compound	space group	case	theory	result	experiment
RuPSe	P2$_1$/c	under an applied pressure of 9 GPa	DFT-r2SCAN	lattice constant a 5.834 Å; lattice constant b 5.865 Å; lattice constant c 5.923 Å; density 7.474 g/cm³; mean distance to the nearest neighbour 2.350 Å; shortest distance from Se to its first shell of neighbours 2.349 Å	RuPSe (arsenopyrite type, P21/c) at ambient pressure: density 7.14 g/cm³ (298 K, X-ray density)
AlGeTe$_3$	P$\bar{3}$1m	-	rVV10	lowest optical phonon at the zone centre (negative if imaginary) 52.40 cm⁻¹	-